DFT results

formula & method & remark & result \\
\hline
Fd-3m LaRu₂(100) deposited on P6₃mc ZnO(11-20) & r2SCAN+rVV10 & this method failed a lab check: work of separation & interfacial work of separation 2.63 J m-2 \\
I4/mmm Y2BiO2(101) on P6322 Ni3N(10-11) & r2SCAN+rVV10 & - & interfacial work of separation 2.32 J m-2; closest atomic contact across the interface 1.89 Å; contact potential Vc -0.827 eV \\
Fm-3m ThSe(100) on Fm-3m TiN(100) & r2SCAN+rVV10 & - & interfacial work of separation 1.35 J m-2; closest atomic contact across the interface 2.55 Å; contact potential Vc -0.143 eV \\
Fm-3m BaS(100) on a F-43m InAs(110) substrate, coincidence cell 2 & r2SCAN+rVV10 with HSE06 band edges & - & barrier height for holes going from BaS to InAs -1.55 eV; barrier height for electrons going from InAs to BaS 1.23 eV \\
Cmcm DyCl3(001) on P63/mmc SrIn2P2(0001) & r2SCAN+rVV10 with HSE06 band edges & 4f levels left out & barrier height for holes going from DyCl₃ to SrIn₂P₂ -3.57 eV; barrier height for electrons going from SrIn₂P₂ to DyCl₃ 0.214 eV \\
Pm-3m VRh₃(100) deposited on Ima2 Ba₂In₂O₅(100) & r2SCAN+rVV10 & - & closest atomic contact across the interface 1.67 Å; dipole-induced potential shift at the interface 0.790 eV \\
Im-3m Nb(100) on P-6m2 WC(10-10) & r2SCAN+rVV10 & - & interfacial work of separation 5.23 J m-2; closest atomic contact across the interface 2.07 Å; contact potential Vc -1.57 eV \\
Pm-3m RuAl(110) deposited on P6₃/mmc V₂AlC(0001), coincidence cell 2 & r2SCAN+rVV10 & - & interfacial work of separation 5.39 J m-2; closest atomic contact across the interface 2.28 Å; contact potential Vc -0.0459 eV \\
film of Pm-3n Nb₃Au(110) on Pbam Bi₂Al₄O₉(001) & r2SCAN+rVV10 with HSE06 band edges & this method failed a lab check: a barrier's change between two metals on one substrate & n-type Schottky barrier 1.14 eV; p-type Schottky barrier 2.72 eV \\
GaN/a-Hf₀.₉Lu₀.₁O₁.₉₅ interface & DFT (r2SCAN) & a learned potential made the glass & ρ (insulator) 9.03 g/cc; insulator's high-frequency relative permittivity ε∞ 4.06 \\
I4/mmm Pt₂Si(101) deposited on Cmcm Al₂TiO₅(010) & r2SCAN+rVV10 & this method failed a lab check: work of separation & interfacial work of separation 0.815 J m-2 \\
Pm-3m SrTiO₃(110) on a F-43m CuBr(110) substrate & r2SCAN+rVV10 with HSE06 band edges & - & barrier height for holes going from SrTiO₃ to CuBr -2.12 eV; barrier height for electrons going from CuBr to SrTiO₃ -0.975 eV \\
Fm-3m TiN(100) deposited on Pm-3m CsCl(110) & r2SCAN+rVV10 & - & closest atomic contact across the interface 2.92 Å; dipole-induced potential shift at the interface 1.11 eV \\
Fm-3m CaF2(111) on P63mc ZnO(0001)A & r2SCAN+rVV10 with HSE06 band edges & - & barrier height for holes going from CaF₂ to ZnO -1.58 eV; barrier height for electrons going from ZnO to CaF₂ 5.39 eV \\
I-42d ZnSnSb₂(110) deposited on F-43m InSb(110) & r2SCAN+rVV10 & - & interfacial work of separation 1.17 J m-2; closest atomic contact across the interface 2.62 Å; dipole-induced potential shift at the interface 0.163 eV \\
P2/c YTaO4(001) on P3221 SiO2(10-10) & r2SCAN+rVV10 with HSE06 band edges & - & barrier height for holes going from YTaO₄ to SiO₂ 1.40 eV; barrier height for electrons going from SiO₂ to YTaO₄ -0.832 eV \\
I4/mcm Ta₂B(101) deposited on R-3m Bi₄Se₃(0001) & r2SCAN+rVV10 & - & interfacial work of separation 2.58 J m-2; closest atomic contact across the interface 2.20 Å; contact potential Vc -1.33 eV \\
Pm-3m KTaO₃(100) deposited on I-4 Cu₂ZnSnS₄(100) & r2SCAN+rVV10 & - & interfacial work of separation 0.386 J m-2; closest atomic contact across the interface 1.67 Å; dipole-induced potential shift at the interface -3.45 eV \\
GaN/a-Si₀.₉P₀.₁O₂.₀₅ interface & r2SCAN with hybrid band edges & a learned potential made the glass; this method failed a lab check: barrier for electrons & electron tunneling barrier 4.01 eV \\
I4/mmm MoSi2(110) on P-3m1 Pr2O2S(0001) & r2SCAN+rVV10 & this method failed a lab check: work of separation & interfacial work of separation 1.28 J m-2 \\
Fd-3m Si(100) deposited on Fm-3m HfO₂(110) & r2SCAN+rVV10 & - & interfacial work of separation 1.70 J m-2; closest atomic contact across the interface 1.66 Å; dipole-induced potential shift at the interface 2.13 eV \\
Pnma GeSe(100) on Fd-3m Si(111) & r2SCAN+rVV10 with HSE06 band edges & - & barrier height for holes going from GeSe to Si 0.0202 eV; barrier height for electrons going from Si to GeSe 0.236 eV \\
P-62m Pd₂Si(11-21) deposited on Fm-3m Cu(110), coincidence cell 4 & r2SCAN+rVV10 & - & interfacial work of separation 3.03 J m-2; closest atomic contact across the interface 2.25 Å; contact potential Vc 0.474 eV \\
P-4m2 CdZnTe2(100) [zincblende (110)] on Fddd RuAl2(111), fit 2 & r2SCAN+rVV10 with HSE06 band edges & - & barrier height for holes going from CdZnTe₂ to RuAl₂ -0.796 eV; barrier height for electrons going from RuAl₂ to CdZnTe₂ 0.139 eV \\